Calculated properties

1. hexagonal NaNbS$_{2}$ in No. 187, -3% (0001) biaxial strain, out-of-plane dimension fixed: B1WC calculated energy band gap 1.29 eV
2. monoclinic MgCd$_{2}$Te$_{3}$ in No. 9, ε_[010] = +0.5%, uniaxial: MN12-SX calculated energy band gap 2.07 eV
3. tetragonal Pt$_{3}$AuGa$_{4}$ in No. 123: BEEF-vdW calculated energy band gap 0.00 eV
4. trigonal Ti$_{3}$Mo$_{3}$CN$_{2}$ in No. 157, fixed Zr$_{3}$Ti$_{3}$CN$_{2}$ cell: HSE06 calculated energy band gap 0.00 eV
5. monoclinic La$_{4}$PTe$_{2}$S in No. 10: HSE06 calculated energy band gap 0.00 eV
6. Hg2MgZnSe4 in Ama2: r²SCAN calculated energy band gap 0.52 eV
7. hexagonal Co$_{3}$GaGe$_{2}$ in No. 191: HSE06 calculated energy band gap 0.00 eV
8. Ni8AuAgSn2 in P3m1: HSE06 calculated energy band gap 0.00 eV
9. Ba3Al2GeSi in Imm2: AM05 calculated energy band gap 0.00 eV
10. MoSiGe in P3212: TPSS (remark: doubtful: the gap is so narrow that the bands may be crossed or inverted) calculated energy band gap 0.07 eV
11. rhombohedral InAlS$_{3}$ in No. 161: GW (G0W0 from PBE) calculated energy band gap 2.57 eV
12. orthorhombic InGa$_{3}$AsP$_{3}$ in No. 38: HSE06 calculated energy band gap 1.44 eV
13. rhombohedral Mo$_{3}$Ru$_{3}$Ga$_{2}$ in No. 160: HSE06 calculated energy band gap 0.00 eV
14. orthorhombic TaVPd$_{4}$Ni$_{2}$ in No. 21: PBEsol calculated energy band gap 0.00 eV
15. monoclinic As$_{2}$SO$_{2}$ in No. 5: HSE06+D3 calculated energy band gap 3.62 eV
16. Cu3ZnAl2 in Immm: AM05 calculated energy band gap 0.00 eV